{"formula": "amorphous mixed oxide of indium, gallium and zinc in the atomic proportions 2:3:1", "case": "O atom (bonded to 1 In and 2 Ga; 2.96 Å from the defect) at interstitial H (charge -1; as a hydroxyl; nearest metals Ga at 2.4 Å, Ga at 2.8 Å, Zn at 2.8 Å, In at 2.9 Å and In at 3.1 Å)", "xc": "LAK on r²SCAN geometries", "remark": "such values missed their lab check; a learned potential made the glass; it may ionize in a larger cell; metals trap two of the electrons, and in HSE06 such forms are almost never as stable as charge +1; includes a lasting rearrangement of the glass", "¹⁷O quadrupolar coupling constant C_Q [MHz]": 5.66}
{"formula": "amorphous In-Ga oxide (In:Ga = 1:5)", "case": "O atom (bonded to 1 In and 2 Ga; 2.79 Å from the defect) at an O vacancy (charge +2; the missing O was bonded to 1 In and 2 Ga; nearest metals Ga at 1.9 Å, In at 2.2 Å, Ga at 2.3 Å, Ga at 3.2 Å and Ga at 3.3 Å)", "xc": "DFT (r2SCAN)", "remark": "such values missed their lab check; a learned potential made the glass", "¹⁷O quadrupolar coupling constant C_Q [MHz]": 5.97, "EFG asymmetry parameter η": 0.39}
{"formula": "amorphous mixed oxide of indium, gallium and zinc in the atomic proportions 3:2:1", "case": "O atom (bonded to 3 In and 1 Ga at 1.86 to 2.60 Å), no defects, quench #8", "xc": "LAK on r²SCAN geometries", "remark": "such values missed their lab check; a learned potential made the glass", "¹⁷O quadrupolar coupling constant C_Q [MHz]": -3.50}
{"formula": "amorphous oxide of In and Zn in the atomic ratio 5:1", "case": "O atom (bonded to 3 In and 1 Zn; 3.00 Å from the defect) (the lower in coupling of 2 such) at an O vacancy (charge +2; the missing O was bonded to 1 In and 2 Zn; nearest metals In at 2.2 Å, Zn at 2.3 Å, Zn at 2.5 Å, In at 3.2 Å and In at 3.7 Å)", "xc": "DFT (r2SCAN)", "remark": "such values missed their lab check; a learned potential made the glass", "¹⁷O quadrupolar coupling constant C_Q [MHz]": 1.85, "EFG asymmetry parameter η": 0.50}
{"formula": "amorphous In-Ga oxide (In:Ga = 1:2)", "case": "O atom (bonded to 2 In and 2 Ga at 1.96 to 2.16 Å), defect-free, quenched sample 8", "xc": "LAK on r²SCAN geometries", "remark": "such values missed their lab check; a learned potential made the glass; the sign means little, as η is near 1", "¹⁷O quadrupolar coupling constant C_Q [MHz]": -1.51}
{"formula": "amorphous mixed oxide of indium, gallium and zinc in the atomic proportions 2:1:3", "case": "O atom (bonded to 2 In and 2 Zn; 2.54 Å from the defect) at an O vacancy (charge 0; the missing O was bonded to 3 In and 1 Zn; nearest metals In at 1.9 Å, Zn at 2.3 Å, In at 2.4 Å, In at 2.5 Å and Zn at 2.8 Å)", "xc": "HSE06 on r²SCAN geometries", "remark": "such values missed their lab check; a learned potential made the glass; it may ionize in a larger cell", "¹⁷O quadrupolar coupling constant C_Q [MHz]": 2.08}
{"formula": "amorphous oxide of Ga and Zn in the atomic ratio 1:2", "case": "O atom (bonded to 1 Ga and 2 Zn; 2.83 Å from the defect) at interstitial H (charge -1; as H on metal; nearest metals Zn at 1.7 Å, Ga at 1.7 Å, Ga at 2.7 Å, Zn at 2.8 Å and Zn at 3.1 Å)", "xc": "DFT (r2SCAN)", "remark": "such values missed their lab check; a learned potential made the glass; usually not the lowest form at this charge", "¹⁷O quadrupolar coupling constant C_Q [MHz]": 4.06, "EFG asymmetry parameter η": 0.48}
{"formula": "glassy Ga2O3", "case": "O atom (bonded to 3 Ga; 3.95 Å from the defect) (the lower in coupling of 2 such) at interstitial H (charge +1; as a hydroxyl; nearest metals Ga at 2.4 Å, Ga at 2.5 Å, Ga at 2.7 Å, Ga at 3.0 Å and Ga at 3.5 Å)", "xc": "DFT (r2SCAN)", "remark": "such values missed their lab check; a learned potential made the glass; includes a lasting rearrangement of the glass; the sign means little, as η is near 1", "¹⁷O quadrupolar coupling constant C_Q [MHz]": -4.39, "EFG asymmetry parameter η": 0.93}
{"formula": "amorphous oxide of Ga and Zn in the atomic ratio 5:1", "case": "O atom (bonded to 3 Ga and 1 Zn; to 2 Ga and 1 Zn without the defect; 2.42 Å from the defect) at an O vacancy holding one H (charge -1; as H on metal; the missing O was bonded to 2 Ga and 1 Zn; nearest metals Ga at 1.6 Å, Ga at 1.6 Å, Zn at 2.3 Å, Ga at 2.9 Å and Ga at 3.1 Å)", "xc": "LAK on r²SCAN geometries", "remark": "such values missed their lab check; a learned potential made the glass; metals trap two of the electrons", "¹⁷O quadrupolar coupling constant C_Q [MHz]": 3.62}
{"formula": "amorphous oxide of Ga and Zn in the atomic ratio 2:1", "case": "O atom (bonded to 2 Ga and 1 Zn; 3.61 Å from the defect) at an O vacancy (charge 0; the missing O was bonded to 2 Ga and 1 Zn; nearest metals Ga at 1.4 Å, Ga at 1.7 Å, Zn at 2.3 Å, Ga at 3.1 Å and Ga at 3.1 Å)", "xc": "LAK on r²SCAN geometries", "remark": "such values missed their lab check; a learned potential made the glass", "¹⁷O quadrupolar coupling constant C_Q [MHz]": 5.19}
{"formula": "amorphous oxide of In and Zn in the atomic ratio 1:5", "case": "O atom (bonded to 1 In and 3 Zn; 3.75 Å from the defect) at interstitial H (charge -1; as a hydroxyl; nearest metals Zn at 2.3 Å, Zn at 2.3 Å, Zn at 2.6 Å, In at 2.6 Å and In at 2.6 Å)", "xc": "HSE06 on r²SCAN geometries", "remark": "such values missed their lab check; a learned potential made the glass; metals trap two of the electrons, and in HSE06 such forms are almost never as stable as charge +1", "¹⁷O quadrupolar coupling constant C_Q [MHz]": 1.85}
{"formula": "amorphous oxide of In and Zn in the atomic ratio 2:1", "case": "O atom (bonded to 3 In and 1 Zn; 2.99 Å from the defect) at an O vacancy with one H 3.1 Å away (charge -1; as H on metal; the missing O was bonded to 3 In; the metals nearest to the vacant site are In at 1.5 Å, In at 2.1 Å, In at 2.4 Å, Zn at 2.4 Å and In at 3.6 Å)", "xc": "HSE06 on r²SCAN geometries", "remark": "such values missed their lab check; a learned potential made the glass; it may ionize in a larger cell; metals trap two of the electrons, and in HSE06 such forms are almost never as stable as charge +1; includes a lasting rearrangement of the glass", "¹⁷O quadrupolar coupling constant C_Q [MHz]": 2.34}